{"formula": "Ir2Hg5", "sg": "C2/m", "xc": "DFT-r2SCAN", "mean Hg-site bond distance (CN = 12) [Å]": 3.307}